MnCoNi (P3m1) by DFT-PBEsol (remark: doubtful) → crystal density 9.411 g cm⁻³, mean nearest-neighbour distance 2.384 Å, cell parameter a 2.426 Å, lattice parameter c 5.975 Å, average Co-site bond length (12 nearest neighbors) 2.424 Å
MoCoSi (F-43m), under biaxial strain of -3% in the (001) plane by DFT-PBEsol → crystal density 7.559 g cm⁻³, mean nearest-neighbour distance 2.357 Å, distance from cobalt to the closest atom in its first coordination shell 2.357 Å, longest Co–X distance (X = first-shell neighbor) 2.357 Å, εzz (z normal to the (001) plane) 3.259 %
vanadium(III) chloride (VCl3) (R-3) by rev-vdW-DF2 → crystal density 2.991 g cm⁻³, mean nearest-neighbour distance 2.368 Å, cell parameter a 5.935 Å, lattice parameter c 17.18 Å, average V-site bond length (6 nearest neighbors) 2.368 Å [lab value: density 2.87 g/cm³ (X-ray density), a = 6.012 Å (BiI3 type)]
vanadium monosulfide (VS) (Cmcm) by DFT-PBEsol → crystal density 5.346 g cm⁻³, mean nearest-neighbour distance 2.360 Å, cell parameter a 3.132 Å, lattice parameter b 5.419 Å, lattice parameter c 6.075 Å, average S-site bond length (6 nearest neighbors) 2.361 Å [lab value: VS (phase not stated): density 4.89 g/cm³]